First-principles data

| crystal | space group | system | theory | remark | ionization potential [eV] | experimental value |
|---|---|---|---|---|---|---|
| h-gallium telluride | - | isolated sheet, 1-layer-thick film | rev-vdW-DF2 | - | 5.52 | GaTe (C2/m): ionisation energy 4.95 eV |
| zinc blende gallium nitride | - | (110) surface plane, 6.4 Å slab | PBE0@PBE | - | 7.06 | GaN (P63mc): ionisation energy 7.5 eV (p-type; sum of electron affinity and band gap) |
| trigonal magnesium alanate | P-3m1, No. 164 | isolated sheet, 1-layer-thick film | HSEsol | - | 8.67 | - |
| trigonal GaAlNP | P3m1, No. 156 | (11-20) surface plane, 5.2 Å slab | DFT-HSE06 | - | 5.85 | - |
| Zn3S2Se | R3m | (11-20) surface, 5.8 Å film | DFT (LDA) | - | 6.14 | - |
| hexagonal indium monosulfide | P63/mmc, No. 194 | isolated sheet, 2 ML | PBE0@PBE | - | 6.92 | - |
| InGaPAs | R3m | (11-20) surface, 6.2 Å film | HSE06@PBE | - | 5.50 | - |
| rhombohedral scandium oxide | R-3c, No. 167 | (0001) surface plane, 4.8 Å slab | DFT-r2SCAN | - | 4.09 | - |
| monoclinic SiGe2N4 | P21/m, No. 11 | (010) surface plane, 6.0 Å slab | DFT-PBEsol | - | 6.23 | - |
| orthorhombic magnesium orthostannate | Pbam, No. 55 | (010) surface plane, 4.9 Å slab | DFT-PBEsol | - | 6.23 | - |
| Zn2SSe | R3m | (11-20) surface, 5.8 Å film | HSE06@PBE | - | 6.55 | - |
| zinc blende indium antimonide | F-43m, No. 216 | (110) surface plane, 11.7 Å slab | DFT-PBE | - | 4.52 | ionisation energy 4.77 eV (single crystal, (110) face, photoelectric threshold) |
| monoclinic WMoO6 | Pm, No. 6 | isolated sheet, 2 ML | r2SCAN+rVV10 | doubtful | 9.20 | - |
| 2H-lead iodide | P-3m1, No. 164 | isolated sheet, 3 ML | r2SCAN+rVV10 | - | 6.45 | - |
| trigonal CdZnSe2 | P3m1, No. 156 | (11-20) surface plane, 4.2 Å slab | DFT-PBE | - | 5.99 | - |
| rhombohedral cadmium chloride | R-3m, No. 166 | isolated sheet, 1-layer-thick film | r2SCAN+D3(BJ) | - | 8.37 | - |
| rhombohedral HfSSe | R3m, No. 160 | isolated sheet, 3 ML | PBE0@PBE | doubtful | 7.23 | - |
| SnBiSbTe4 | R3m | sheet, 1 layer | rev-vdW-DF2 | - | 5.21 | - |
| orthorhombic GaAl2NAs2 | Imm2, No. 44 | (100) surface plane, 5.7 Å slab | r2SCAN+D3(BJ) | - | 5.42 | - |
| α-titanium nitride bromide | Pmmn, No. 59 | isolated sheet, 1-layer-thick film | DFT-HSE06 | - | 6.93 | - |
| BCT-zinc oxide | - | (100) surface plane, 5.5 Å slab | HSE06@PBE | - | 6.86 | ZnO (P63mc): ionisation energy 7.92 eV |
| monoclinic BiSbSeTe2 | Pm, No. 6 | isolated sheet, 1-layer-thick film | DFT (LDA) | doubtful | 5.27 | - |
| B3 magnesium oxide | - | (110) surface plane, 8.0 Å slab | DFT-PBE | - | 5.42 | MgO (Fm-3m): ionisation energy 6.7 eV (MIES) |
| trigonal In2GaAlSb4 | P3m1, No. 156 | (11-20) surface plane, 4.5 Å slab | DFT (LDA) | - | 5.20 | - |